Li₅Fe₃O₂F₁₀ (P1, #1) was studied in r2SCAN+U, where its volume equals 10.2 Å³ per atom.
Within r2SCAN+U, Rb₂Cu₃PuF₁₂ (P1̄, #2) is found to have a net magnetic moment of 0.17 μB per atom.
Within r2SCAN+rVV10, AsSe5 (Cm) is found to have a resistivity times mean free path along worst axis of 187 ×10⁻¹⁶ Ω m².
LaRhPtIn₂ (P4/nmm, #129) was studied in r²SCAN, where its nearest neighbours (Pt–In) equals 2.62 Å, its nearest neighbours (Rh–In) equals 2.62 Å and its nearest neighbours (La–Rh) equals 3.39 Å.
C₇H₈N₂OS (P2₁/c, #14) was studied in r2SCAN+rVV10, where its mean electron effective mass equals 8.90 electron masses.
Within r²SCAN, La2YS3 (P-3m1) is found to have a bulk modulus of 88 GPa.
Within HSE06, hexagonal GST124 is found to have a calculated band gap of 0.52 eV.
La₂Au₃ (I4/mmm, #139) was studied in r²SCAN, where its states at the Fermi level equals 0.57 per eV per atom.
LaY₂ScO (P4/mmm, #123) was studied in r²SCAN, where its nearest neighbours (Y–O) equals 2.40 Å, its nearest neighbours (La–O) equals 2.66 Å and its nearest neighbours (La–Sc) equals 3.40 Å.
K2Pb3Br8 (C2/m) was studied in r2SCAN+rVV10, where its mean Bader basin volume (K) equals 22.3 Å³, its mean Bader basin volume (Pb) equals 25.3 Å³ and its mean Bader basin volume (Br) equals 42.8 Å³.
Na2CdF4 (Pbam) was studied in r²SCAN, where its distance to the next valence band equals 0.00 eV.
Y₆C₂I₇ (C2/m, #12) was studied in r2SCAN+rVV10, where its formation energy equals -1.30 eV per atom.
Within r2SCAN+rVV10 shifted to the HSE06 gap, C8H6F3IO6S (P-1) is found to have a refractive index at 589 nm (at 42° from b) of 1.52, a refractive index at 589 nm (at 40° from a) of 1.87 and a refractive index at 589 nm (at 37° from c) of 1.89.
La₂Pd₃Zn₄Sn (P4̄m2, #115) was studied in r²SCAN, where its formation energy equals -0.64 eV per atom.
Be₂BrCl₃ (Cm, #8) was studied in r2SCAN+rVV10, where its electron density of states mass equals 0.61 m_e, its effective density of conduction states at 300 K equals 1.2e+19 per cm³, its distance to the next conduction band equals 0.17 eV, its hole mass equals 5.4 m_e, its hole density of states mass equals 6.9 m_e and its effective density of valence states at 300 K equals 4.6e+20 per cm³.
Within r²SCAN, NiCu₅Ga₂ (Pbam, #55) is found to have a reflectance (450 nm) of 59 %, a reflectance (550 nm) of 62 %, a reflectance (633 nm) of 61 % and a reflectance (650 nm) of 63 %.